Simulation summary

A neutral tantalum-on-niobium antisite defect (site 1 of 2) in TiTa3Nb2C3 (space group P3m1, No. 156) (36 atoms per supercell) was studied in rMS-RPBEl, where its average DOS within approximately ±0.4 eV of the Fermi level equals 0.494 states/eV per atom.
Within OFR2, K2TaSnO6 (space group Fm-3m, No. 225) is found to have an average DOS within approximately ±0.4 eV of the Fermi level of 0.505 states/eV per atom.
Within hybrid DFT (HSE06), a neutral Sn vacancy (next to 8 Ag and 4 Cu) in NiAg5Cu6Sn4 (space group Pm) (32-atom cell) is found to have an average DOS within approximately ±0.4 eV of the Fermi level of 0.267 states/eV per atom.
D022 TiAl3 (space group I4/mmm) was studied in vdW-DF-cx, where its average DOS within approximately ±0.4 eV of the Fermi level equals 0.453 states/eV per atom.
Substitutional lithium on the germanium site in Fe3Ge (space group Pm-3m, No. 221) (1 of 8 replaced) was studied in DFT (r2SCAN), where its average DOS within approximately ±0.4 eV of the Fermi level equals 0.472 states/eV per atom, its spin polarization ratio near the Fermi energy equals -9.21 % and its max. atomic spin moment ms equals 2.718 μ_B.
Within hybrid DFT (HSE06), L12 TaRh3 (space group Pm-3m) is found to have an average DOS within approximately ±0.4 eV of the Fermi level of 0.387 states/eV per atom.
A neutral platinum vacancy in Zr2PtPdAl2 (space group P-6m2, No. 187) (36 atoms per supercell) was studied in DFT (r2SCAN), where its average DOS within approximately ±0.4 eV of the Fermi level equals 0.577 states/eV per atom.
Within DFT (r2SCAN), substitutional gold on the zinc site in Ca3Mg7Zn2 (space group R-3m, No. 166) (1 of 8 replaced) is found to have an average DOS within approximately ±0.4 eV of the Fermi level of 0.549 states/eV per atom.
A neutral silicon vacancy in ZrWCoSi2 (space group I-4m2, No. 119) (25 atoms per supercell) was studied in HSEsol, where its average DOS within approximately ±0.4 eV of the Fermi level equals 0.436 states/eV per atom, its spin polarization ratio near the Fermi energy equals -7.55 %, its net spin magnetic moment per cell equals 9.033 μ_B and its max. atomic spin moment ms equals 1.727 μ_B.
A neutral titanium self-interstitial in Ti5Al2N3 (space group R-3m, No. 166) (40 atoms per supercell) was studied in OFR2, where its average DOS within approximately ±0.4 eV of the Fermi level equals 0.489 states/eV per atom.
Within r2SCAN+D3(BJ)-ATM, VCu8 (space group I4/mmm, No. 139) (remark: not the ground state) is found to have an average DOS within approximately ±0.4 eV of the Fermi level of 0.495 states/eV per atom, a spin polarization ratio near the Fermi energy of 25.80 % and a max. atomic spin moment ms of 2.107 μ_B.
ordered NbSnS3.5Se0.5 (space group P3m1, No. 156) was studied in rVV10, where its average DOS within approximately ±0.4 eV of the Fermi level equals 0.375 states/eV per atom.
Within DFT (r2SCAN), Ca5GaGe2 (space group I4/mcm) (remark: doubtful: the average over energy may be far from the value at the Fermi level itself, and can even change the other way) is found to have an average DOS within approximately ±0.4 eV of the Fermi level of 0.597 states/eV per atom.
Within r2SCAN+rVV10, nickel monosilicide (space group Pmmn, No. 59) is found to have an average DOS within approximately ±0.4 eV of the Fermi level of 0.255 states/eV per atom.
Within SOGGA, Au substituting for Pd in SrPdIn4 (space group P21/m) (1 in 4) is found to have an average DOS within approximately ±0.4 eV of the Fermi level of 0.378 states/eV per atom.
Within DFT (LDA), a neutral copper interstitial defect in TaMo3S3Se5 (space group P3m1, No. 156) (36 atoms per supercell) is found to have an average DOS within approximately ±0.4 eV of the Fermi level of 0.216 states/eV per atom.
Within DFT (LDA), substitutional arsenic on the carbon site (next to 1 Si) in SnSi4C3Ge2 (space group P3m1, No. 156) (1 of 9 replaced) is found to have an average DOS within approximately ±0.4 eV of the Fermi level of 0.179 states/eV per atom.
Substitutional hafnium on the zirconium site in WC-type zirconium monotelluride (1 of 18 replaced) was studied in DFT (r2SCAN), where its average DOS within approximately ±0.4 eV of the Fermi level equals 0.220 states/eV per atom.
LaYAl2 (space group P4/mmm, No. 123) was studied in r2SCAN+SOC, where its average DOS within approximately ±0.4 eV of the Fermi level equals 0.451 states/eV per atom.
Within DFT (LDA), substitutional chlorine on the tellurium site (site 3 of 3) in TiPt2Se3Te3 (space group P3m1, No. 156) (1 of 12 replaced) is found to have an average DOS within approximately ±0.4 eV of the Fermi level of 0.526 states/eV per atom, a spin polarization ratio near the Fermi energy of 10.16 %, a net spin magnetic moment per cell of 0.843 μ_B and a max. atomic spin moment ms of 0.199 μ_B.
A neutral iron vacancy (next to 4 Fe and 8 Pd) in Fe3Pd5 (space group Cmmm, No. 65) (32 atoms per supercell) was studied in DFT (PBEsol), where its average DOS within approximately ±0.4 eV of the Fermi level equals 0.865 states/eV per atom, its spin polarization ratio near the Fermi energy equals -56.84 %, its net spin magnetic moment per cell equals 40.75 μ_B and its max. atomic spin moment ms equals 3.216 μ_B.
MgTi5 (space group P-6m2, No. 187) was studied in hybrid DFT (HSE06), where its average DOS within approximately ±0.4 eV of the Fermi level equals 0.659 states/eV per atom.
Within optPBE-vdW, a neutral bismuth vacancy (5-fold site) in Hf2GaBi3 (space group P-4m2, No. 115) (24 atoms per supercell) is found to have an average DOS within approximately ±0.4 eV of the Fermi level of 0.508 states/eV per atom.
Within DFT (r2SCAN), substitutional chlorine on the tellurium site (12-fold site) in keithconnite (Pd20Te7) (1 of 14 replaced) is found to have an average DOS within approximately ±0.4 eV of the Fermi level of 0.456 states/eV per atom.